DFT results

Task: estimate the r2SCAN result for LiAc₂NbO₆ in No. 14.
Answer: formation energy relative to the convex hull 0.0 meV atom⁻¹, E_coh 6.53 eV atom⁻¹, ρ 8.03 g/cc and heat of formation with spin-orbit effects included -3.311 eV atom⁻¹

Q: What does r2SCAN give for Ca₂PdH₆ in No. 139?
A: The average net Bader charge per Ca atom is 1.49 e, the average net Bader charge per Pd atom is -0.20 e and the average net Bader charge per H atom is -0.46 e.

Q: What does r2SCAN+rVV10 give for Ba₂Cu₂ThSe₅ in No. 12?
A: The single-crystal elastic constant C44 is 25.7 GPa, the single-crystal elastic constant C55 is 29.1 GPa, the single-crystal elastic constant C66 is 37.0 GPa, the single-crystal elastic constant C15 is -0.8 GPa, the single-crystal elastic constant C25 is 0.7 GPa and the single-crystal elastic constant C35 is -8.9 GPa.

Task: estimate the r2SCAN+rVV10 result for C12H14Cl2N2OSZn in P-1.
Answer: number of electrons in occupied 2p states per C atom 2.9, occupied C 2p band centre relative to the VBM -4.92 eV, number of electrons in occupied 2p states per O atom 4.9, occupied O 2p band centre relative to the VBM -3.01 eV, number of electrons in occupied 3p states per S atom 2.7 and occupied S 3p band centre relative to the VBM -4.27 eV

Task: estimate the r2SCAN result for HfTi₂B₆ in No. 191.
Answer: shortest B–B distance 1.73 angstrom, nearest-neighbour bond length d(Ti–B) 2.42 angstrom and nearest-neighbour bond length d(Hf–B) 2.44 angstrom

Q: What does r2SCAN give for W5RhIr6 in Immm?
A: The computed E_g (with SOC) is 0.00 eV.

Q: What does r2SCAN give for Pd₂GaTe in No. 14?
A: The computed E_gap is 0.00 eV.

Task: estimate the r2SCAN result for Fe3AgN in Pm-3m.
Answer: computed E_gap 0.00 eV